Calculated properties

rhombohedral ordered AlP0.4As0.4Sb0.2 (R3m) by SevenNet-0 (machine-learned potential) (remark: without LO-TO splitting) -> highest zone-center phonon frequency 398 cm⁻¹
alpha-PtO2 (P-3m1) by PBE+D3(BJ) (remark: without LO-TO splitting) -> highest zone-center phonon frequency 559 cm⁻¹ [lab value: highest zone-centre phonon 560 cm⁻¹ (α, Eg, highest of Raman-active modes only, Raman scattering)]
GaAlAsSb (Pmm2) by PBE (remark: without LO-TO splitting) -> highest zone-center phonon frequency 337 cm⁻¹
Mn2NiAuSb2 (R3m) by PET-OMat-S (machine-learned potential) (remark: without LO-TO splitting) -> highest zone-center phonon frequency 223 cm⁻¹
CaPb5SnGeO2 (Amm2) by MACE-MPA-0 (machine-learned potential) (remark: without LO-TO splitting) -> highest zone-center phonon frequency 391 cm⁻¹
orthorhombic barium gallium niobium oxide (Ba2GaNbO6) (Pmm2) by PET-OMAD-S (machine-learned potential) (remark: doubtful; without LO-TO splitting) -> highest zone-center phonon frequency 668 cm⁻¹
TiNi2Cu (Fm-3m) by PBEsol (remark: without LO-TO splitting) -> highest zone-center phonon frequency 266 cm⁻¹
Ba2GaTaO6 (P4/mmm), +2.4% biaxial strain in the (100) plane by PBEsol (remark: without LO-TO splitting) -> highest zone-center phonon frequency 664 cm⁻¹